Computed values

a rearranged form of amorphous InGaZnO4 with OH, after adsorbing 3.4 HF per nm², 1.16 nm² cell by r2SCAN+rVV10 (remark: a rebuilt layer, which a real surface needn't reach; from a provisional projection; one patch of a glass that a learned potential made) => initial-state average ICOHP of the back bonds to O left unbroken, for surface In that gains 1 added F neighbors -3.99 eV, ICOHP_avg,after of retained In–O back bonds for surface In coordinated by 1 added F -3.62 eV
HCl-adsorbed a-Al<sub>2</sub>O<sub>3</sub> (9.9 HCl/nm², initially bare surface), 1.11 nm² surface cell by r2SCAN+rVV10 (remark: a rebuilt layer, which a real surface needn't reach; from a provisional projection; one patch of a glass that a learned potential made) => initial-state average ICOHP of the back bonds to O left unbroken, for surface Al that gains 1 added Cl neighbors -6.47 eV, ICOHP_avg,after of retained Al–O back bonds for surface Al coordinated by 1 added Cl -6.26 eV
hydroxylated wurtzite ZnO(0001), with 5.6 bridging OH per nm², after replacing 3.7 OH per nm² by F, 1.08 nm² cell by r2SCAN+rVV10 (remark: from a provisional projection; the polar slab has an unscreened field) => initial-state average ICOHP of the back bonds to O left unbroken, for surface Zn that gains 1 added F neighbors -1.89 eV, ICOHP_avg,after of retained Zn–O back bonds for surface Zn coordinated by 1 added F -1.91 eV
initially bare monoclinic ZrO2(-111), after replacing 5.3 O per nm² by S, 1.33 nm² cell by r2SCAN+rVV10 (remark: from a provisional projection) => initial-state average ICOHP of the back bonds to O left unbroken, for surface Zr that gains 2 added S neighbors -4.07 eV, ICOHP_avg,after of retained Zr–O back bonds for surface Zr coordinated by 2 added S -4.20 eV
hydroxylated anatase TiO<sub>2</sub>(001), with 4.7 terminal OH per nm², after replacing 3.1 OH per nm² by Br, 1.28 nm² surface cell by r2SCAN+rVV10 (remark: from a provisional projection) => initial-state average ICOHP of the back bonds to O left unbroken, for surface Ti that gains 1 added Br neighbors -4.58 eV, ICOHP_avg,after of retained Ti–O back bonds for surface Ti coordinated by 1 added Br -4.65 eV
initially bare α-quartz SiO2(0001), closed by siloxane bridges, after adsorbing 0.7 HCl per nm², 1.44 nm² cell by r2SCAN+rVV10 (remark: a rebuilt layer, which a real surface needn't reach; from a provisional projection) => initial-state average ICOHP of the back bonds to O left unbroken, for surface Si that gains 1 added Cl neighbors -9.12 eV, ICOHP_avg,after of retained Si–O back bonds for surface Si coordinated by 1 added Cl -8.79 eV
initially bare C-type (bixbyite) In<sub>2</sub>O<sub>3</sub>(111) after HBr adsorption to a surface coverage of 5.1 per square nanometer, 1.78 nm² surface cell by r2SCAN+rVV10 (remark: a rebuilt layer, which a real surface needn't reach; from a provisional projection) => initial-state average ICOHP of the back bonds to O left unbroken, for surface In that gains 1 added Br neighbors -3.83 eV, ICOHP_avg,after of retained In–O back bonds for surface In coordinated by 1 added Br -3.47 eV
reconstructed clean β-Ga<sub>2</sub>O<sub>3</sub>(010) surface after adsorption of 2.9 HF molecules per nm², 1.37 nm² surface cell by r2SCAN+rVV10 (remark: a rebuilt layer, which a real surface needn't reach; from a provisional projection) => initial-state average ICOHP of the back bonds to O left unbroken, for surface Ga that gains 1 added F neighbors -5.10 eV, ICOHP_avg,after of retained Ga–O back bonds for surface Ga coordinated by 1 added F -4.80 eV
pristine a-HfO<sub>2</sub> after substitution of S for 0.8 O/nm², 1.20 nm² surface cell by r2SCAN+rVV10 (remark: from a provisional projection; one patch of a glass that a learned potential made) => initial-state average ICOHP of the back bonds to O left unbroken, for surface Hf that gains 1 added S neighbors -4.80 eV, ICOHP_avg,after of retained Hf–O back bonds for surface Hf coordinated by 1 added S -4.84 eV
HCl-covered MgO(100) (2.8 HCl/nm², initially bare), 1.41 nm² surface cell by r2SCAN+rVV10 (remark: a rebuilt layer, which a real surface needn't reach; from a provisional projection) => initial-state average ICOHP of the back bonds to O left unbroken, for surface Mg that gains 1 added Cl neighbors -1.37 eV, ICOHP_avg,after of retained Mg–O back bonds for surface Mg coordinated by 1 added Cl -1.25 eV
initially bare α-MoO<sub>3</sub>(010) with 7.0 × 10¹⁴ O atoms/cm² each replaced by 2 F, 1.29 nm² surface cell by r2SCAN+rVV10 (remark: a rebuilt layer, which a real surface needn't reach; from a provisional projection; the slab may be too thin) => average ICOHP per intact Mo–O backbond prior to modification, for raised surface Mo coordinated to 3 added F -2.73 eV, mean ICOHP per surviving Mo–O back bond on the modified surface (lifted surface Mo bonded to 3 of the added F atoms) -9.25 eV
hydroxylated rutile SnO2(110), with 4.7 terminal OH and 4.7 bridging OH per nm², after adsorbing 3.1 HF per nm², 1.29 nm² cell by r2SCAN+rVV10 (remark: from a provisional projection; sensitive to the slab's thickness) => initial-state average ICOHP of the back bonds to O left unbroken, for surface Sn that gains 1 added F neighbors -4.54 eV, ICOHP_avg,after of retained Sn–O back bonds for surface Sn coordinated by 1 added F -4.65 eV